Calculated properties

We ran HSE06 hybrid DFT on Ba₂HgPSb (P2₁/m) and found that its mean electron effective mass is 0.48 m_e. We ran SCAN+rVV10 on CsKPdH₄ (I-4m2) and found that its mean electron effective mass is 0.77 m_e. We ran DFT (PBEsol) on BaCaTi₂O₆ (P4mm) (remark: doubtful) and found that its mean electron effective mass is 0.59 m_e. When Ca₃Hf₂TiIr₃Ga₃ (Imm2) is calculated with r2SCAN meta-GGA, the mean electron effective mass is 0.93 m_e. We ran r2SCAN meta-GGA on Cd₃Hg₂SeTe₄ (R3m) (remark: doubtful: the gap is so narrow that the bands may be inverted) and found that its mean electron effective mass is 0.03 m_e. We ran SOGGA on Sr₄SbAsBr₂ (I-4m2) and found that its mean electron effective mass is 0.35 m_e. We ran HSE06+D3(BJ) on a 2D slab of Hf₂ZrSnS₈ (C2/m) (number of layers: 3) and found that its mean electron effective mass is 0.37 m_e. When a 2D slab of Sb₆S₄Se₂Te₃ (Cm) (1 ML) is calculated with r²SCAN+rVV10, the mean electron effective mass is 0.14 m_e. We ran PBEsol+D3(BJ) on CsKAs₂F₈ (C2) and found that its mean electron effective mass is 1.76 m_e. We ran r²SCAN+SOC on Rb₂ZnGe (Cmcm) and found that its mean electron effective mass is 0.35 m_e. When Ga₂SiTe (I-42d) is calculated with HSE06 hybrid DFT (remark: doubtful), the mean electron effective mass is 0.17 m_e. When Al2Si2S3O3 (P1) is calculated with DFT-LDA (remark: doubtful), the mean electron effective mass is 0.55 m_e.